First-principles data

Cr4Ni (Fmmm), (010) surface, 3.9 Å film
functional: HSE06 hybrid DFT
theoretical bandgap: 0.00 eV

rhombohedral Cs3PS3 (R3m, rhombohedral), P_S (q = 0), simulation box of 28 atoms
functional: DFT-LDA
remark: doubtful
theoretical maximum bandgap in the neighbourhood of the Fermi energy: 1.220 eV

Cd5Sn3S8 (Pmm2)
functional: DFT (PBEsol)
heat of formation: -0.51 eV per atom

tetragonal ordered MgSe0.5Te0.5(110) (I-42d, tetragonal), 8.8 Å thick film
functional: MACE-MPA-0 (machine-learned potential)
surface energy: 0.36 J m-2

monoclinic strontium iridium oxide (SrIrO4) (C2/c, monoclinic), (001) facet, 7.6 Å thick film
functional: r2SCAN meta-GGA
surface energy: 0.61 J m-2

rhombohedral NaHS(11-20) (R3m, rhombohedral), 6.6 Å thick film
functional: HSE06 hybrid DFT
conduction band minimum below the vacuum level: 1.95 eV

BaSi2-type SrGe2, V_Sr (q = 0) (11-fold site), simulation box of 24 atoms
functional: DFT-LDA
theoretical highest occupied to lowest unoccupied eigenvalue gap: 0.104 eV

cubic intermetallic Rh2CoAl(110) (Fm-3m, cubic), 4.2 Å thick film
functional: DFT (PBEsol)
work function Φ: 4.93 eV

CaSnO3 (R-3), Sc substituting for Sn, 1 in 8
functional: r2SCAN meta-GGA
substitutional energy: -2.25 eV

monoclinic calcium zirconium tin sulfide (Ca2ZrSnS6) (P2_1/c, monoclinic), (010) facet, 14.0 Å thick film
functional: PBE0@PBE
conduction band minimum below the vacuum level: 4.58 eV

monoclinic Ba4SbBr5 (C2/m, monoclinic)
functional: r2SCAN meta-GGA
conduction-band effective mass: 0.77 m_e

triclinic GaAl3B4CN7 (P1, triclinic), middle pair
functional: TM
remark: doubtful: it includes the strain energy of another functional's geometry
pair association energy (negative favors association): -3.845 eV